First-principles data

SbSe2 [C2/m, No. 12], free holes by HSE06 with spin–orbit coupling -> highest power factor over relaxation time (300 K) 36 ×10¹⁰ W/(m K² s), highest power factor over relaxation time (600 K) 64 ×10¹⁰ W/(m K² s), highest power factor over relaxation time (900 K) 84 ×10¹⁰ W/(m K² s)
Sb2Te5 [C2/m], holes by HSE06 with spin–orbit coupling -> highest power factor over relaxation time (300 K) 5.4 ×10¹⁰ W/(m K² s), highest power factor over relaxation time (600 K) 14 ×10¹⁰ W/(m K² s), highest power factor over relaxation time (900 K) 24 ×10¹⁰ W/(m K² s)
Ta12WO33 [C2, No. 5], free holes by HSE06 with spin–orbit coupling (remark: The holes are so heavy that they may hop rather than move in bands, which the calculation assumes) -> highest power factor over relaxation time (300 K) 3.1 ×10¹⁰ W/(m K² s), highest power factor over relaxation time (600 K) 4.6 ×10¹⁰ W/(m K² s), highest power factor over relaxation time (900 K) 5.2 ×10¹⁰ W/(m K² s)
MgHgTe2 [Pmn2_1, No. 31], n-type conduction by r²SCAN with spin–orbit coupling -> highest power factor over relaxation time (with a coefficient of at least 100 microvolt per K, 900 K) 6.2 ×10¹⁰ W/(m K² s)
ZnSiO3 [Ibam, No. 72], n-type conduction by HSE06 with spin–orbit coupling -> highest power factor over relaxation time (300 K) 2.8 ×10¹⁰ W/(m K² s), highest power factor over relaxation time (600 K) 7.7 ×10¹⁰ W/(m K² s), highest power factor over relaxation time (900 K) 14 ×10¹⁰ W/(m K² s)
La4Ti3O12 [R-3, No. 148], n-type conduction by HSE06 with spin–orbit coupling -> highest power factor over relaxation time (300 K) 27 ×10¹⁰ W/(m K² s), highest power factor over relaxation time (600 K) 43 ×10¹⁰ W/(m K² s), highest power factor over relaxation time (900 K) 47 ×10¹⁰ W/(m K² s)
monoclinic Cu2GeS3 [Cc], holes by HSE06 with spin–orbit coupling -> highest power factor over relaxation time (with a coefficient of at least 100 microvolt per K, 300 K) 13 ×10¹⁰ W/(m K² s)
ThOS [P4/nmm, No. 129], free holes by r²SCAN with spin–orbit coupling -> highest power factor over relaxation time (300 K) 6.3 ×10¹⁰ W/(m K² s), highest power factor over relaxation time (600 K) 17 ×10¹⁰ W/(m K² s), highest power factor over relaxation time (900 K) 31 ×10¹⁰ W/(m K² s)